Calculated properties

Task: estimate the PBEsol result for cubic Mg₂Pt₆C (space group Fm3̄m) (using the Mg₂Rh₆C cell parameters).
Answer: N(E) within ~0.2 eV of EF 0.134 states/eV per atom

Task: estimate the r²SCAN+D3(BJ)-ATM result for VAgGa2 (space group P4/mmm).
Answer: N(E) within ~0.2 eV of EF 0.412 states/eV per atom, ħω_p (directional average) 4.027 eV, Drude plasma frequency for light polarized in the basal plane 4.076 eV, Drude plasma energy ħω_p along the c axis 3.926 eV, directionally averaged resistivity–mean free path product 15.91 10⁻¹⁶ Ω m² and ρ0λ within the basal plane 15.23 10⁻¹⁶ Ω m²

Task: estimate the vdW-DF-cx result for Ir4In4AlB (space group C2/m).
Answer: N(E) within ~0.2 eV of EF 0.337 states/eV per atom

Q: What does PBEsol give for tetragonal Mo₂CuRh (space group P4/mmm) (using the Mo₂IrRh cell parameters)?
A: The N(E) within ~0.2 eV of EF is 1.014 states/eV per atom, the ⟨vF⟩ is 3.481 10⁵ m/s, the ħω_p (directional average) is 5.805 eV, the Drude plasma frequency for light polarized in the basal plane is 5.971 eV, the Drude plasma energy ħω_p along the c axis is 5.458 eV and the directionally averaged resistivity–mean free path product is 6.700 10⁻¹⁶ Ω m².